First-principles data

At the r2SCAN level, a-Sn–Si–Al–W–O (24.5 at.% Sn, 3.3 at.% Si, 3 at.% Al, 2.3 at.% W and 66.9 at.% O) (remark: a learned potential made the glass) shows a low-frequency dielectric constant of 12.566. At the r2SCAN level, a-Si–Y–B–O–N (28.7 at.% Si, 7.4 at.% Y, 4.9 at.% B, 25.4 at.% O and 33.6 at.% N) (remark: a learned potential made the glass) shows a low-frequency dielectric constant of 8.962. According to r2SCAN, amorphous Si74P11B8Al7 oxide (remark: a learned potential made the glass) has a low-frequency dielectric constant of 4.079. At the r2SCAN level, amorphous Si43Al34B23 oxide (remark: a learned potential made the glass) shows a low-frequency dielectric constant of 4.853. At the r2SCAN level, a-Si–Y–O (29.9 at.% Si, 4.1 at.% Y and 66 at.% O) (remark: a learned potential made the glass) shows a low-frequency dielectric constant of 5.159. At the r2SCAN level, amorphous Si55B40Al5 oxide (remark: a learned potential made the glass) shows a low-frequency dielectric constant of 3.805. At the r2SCAN level, a-Si–Al–Sr–O (28.6 at.% Si, 3.1 at.% Al, 3.1 at.% Sr and 65.1 at.% O) (remark: a learned potential made the glass) shows a low-frequency dielectric constant of 5.057. According to r2SCAN, a-Al–B–Si–O–N (19.4 at.% Al, 12.6 at.% B, 10.1 at.% Si, 37 at.% O and 20.8 at.% N) (remark: a learned potential made the glass) has a low-frequency dielectric constant of 6.638. At the r2SCAN level, a-Sn–Zn–O (21.6 at.% Sn, 17.6 at.% Zn and 60.8 at.% O) (remark: a learned potential made the glass) shows a low-frequency dielectric constant of 15.260. According to r2SCAN, amorphous As26Ge8Se66 (remark: a learned potential made the glass) has a low-frequency dielectric constant of 10.031. At the r2SCAN level, a-Y–Zr–Si–O (26.4 at.% Y, 7.2 at.% Zr, 4.2 at.% Si and 62.3 at.% O) (remark: a learned potential made the glass) shows a low-frequency dielectric constant of 19.766. At the r2SCAN level, a-Sn–Zn–Si–In–O (19.4 at.% Sn, 8.1 at.% Zn, 5.5 at.% Si, 3.7 at.% In and 63.4 at.% O) (remark: a learned potential made the glass) shows a low-frequency dielectric constant of 12.522. According to r2SCAN, a-Al–La–O (30.4 at.% Al, 9.6 at.% La and 60 at.% O) (remark: a learned potential made the glass) has a low-frequency dielectric constant of 12.704. According to r2SCAN, a-Si–Y–O–N (27.3 at.% Si, 14.1 at.% Y, 24.6 at.% O and 34 at.% N) (remark: a learned potential made the glass) has a low-frequency dielectric constant of 12.195. According to r2SCAN, amorphous Hf89Ta11 oxide (remark: a learned potential made the glass) has a low-frequency dielectric constant of 20.587. According to r2SCAN, amorphous Ge26Se61S13 (remark: a learned potential made the glass) has a low-frequency dielectric constant of 7.664. According to r2SCAN, amorphous Al70Mg30 oxynitride with 45% N (remark: a learned potential made the glass) has a low-frequency dielectric constant of 9.998. According to r2SCAN, amorphous Ti58Nb19Al14La9 oxide (remark: a learned potential made the glass) has a low-frequency dielectric constant of 25.313. At the r2SCAN level, a-Hf–La–O–N (23 at.% Hf, 16 at.% La, 43.3 at.% O and 17.7 at.% N) (remark: a learned potential made the glass) shows a low-frequency dielectric constant of 22.831. According to r2SCAN, amorphous Ga79Si21 oxide (remark: a learned potential made the glass) has a low-frequency dielectric constant of 9.277. At the r2SCAN level, a-La–Al–Hf–Si–O (14.1 at.% La, 8.9 at.% Al, 7.8 at.% Hf, 6.3 at.% Si and 62.8 at.% O) (remark: a learned potential made the glass) shows a low-frequency dielectric constant of 16.683. At the r2SCAN level, a-GeTeSe (atomic ratio Ge:Te:Se = 50:39:11) (remark: a learned potential made the glass) shows a low-frequency dielectric constant of 29.272. According to r2SCAN, a-Si–Ba–Ti–O (18.7 at.% Si, 12.4 at.% Ba, 6.4 at.% Ti and 62.5 at.% O) (remark: a learned potential made the glass) has a low-frequency dielectric constant of 10.178. At the r2SCAN level, a-Zr–Ta–O (22.9 at.% Zr, 8.9 at.% Ta and 68.2 at.% O) (remark: a learned potential made the glass) shows a low-frequency dielectric constant of 22.469. According to r2SCAN, a-Ta–Ti–Ge–O (16.2 at.% Ta, 11 at.% Ti, 3.4 at.% Ge and 69.4 at.% O) (remark: a learned potential made the glass) has a low-frequency dielectric constant of 19.416. According to r2SCAN, a-SiO (atomic ratio Si:O = 93:7, 2.376 g/cc) (remark: a learned potential made the glass) has a low-frequency dielectric constant of 16.446. At the r2SCAN level, a-GeAsSe (atomic ratio Ge:As:Se = 11:36:53) (remark: a learned potential made the glass) shows a low-frequency dielectric constant of 10.871. According to r2SCAN, a-Si–B–O (24.3 at.% Si, 10.9 at.% B and 64.9 at.% O) (remark: a learned potential made the glass) has a low-frequency dielectric constant of 3.659. According to r2SCAN, a-Hf–Ta–Zr–O (18.1 at.% Hf, 9.2 at.% Ta, 4.5 at.% Zr and 68.2 at.% O) (remark: a learned potential made the glass) has a low-frequency dielectric constant of 19.829. At the r2SCAN level, amorphous Al42Ba34B24 oxynitride with 11% N (remark: a learned potential made the glass) shows a low-frequency dielectric constant of 11.178. According to r2SCAN, a-Al–Hf–O (23.9 at.% Al, 13.4 at.% Hf and 62.7 at.% O) (remark: a learned potential made the glass) has a low-frequency dielectric constant of 12.286. According to r2SCAN, a-SiC$_{0.34}$N$_{0.66}$ (2.938 g/cc) (remark: a learned potential made the glass) has a low-frequency dielectric constant of 11.560.